Computed values

monoclinic HgCN2 in P2_1/c, zinc-for-mercury substitution, 1-in-8 replacement | DD-PBE0+SOC | calculated largest energy gap near the Fermi level: 3.643 eV | calculated HOMO-LUMO gap: 3.643 eV
Pb6STe5 in P-3m1, Bi substituting for Pb (site 2 of 3), 1 in 24 | optB86b-vdW | calculated largest energy gap near the Fermi level: 0.613 eV | calculated HOMO-LUMO gap: 0.000 eV
monoclinic ordered Mg0.125Zn0.875O in Cm, neutral zinc vacancy (site 1 of 7), 32 atoms/cell | DFT-HSE06 | calculated largest energy gap near the Fermi level: 1.881 eV | calculated HOMO-LUMO gap: 0.390 eV | net magnetic moment of the simulation cell (spin only): 2 Bohr magnetons | maximum local spin moment: 0.521 Bohr magnetons
BiSb3Se6 in P21/m, Cl substituting for Se (site 4 of 6), 1 in 24 | DFT-r2SCAN | calculated largest energy gap near the Fermi level: 0.590 eV | calculated HOMO-LUMO gap: 0.000 eV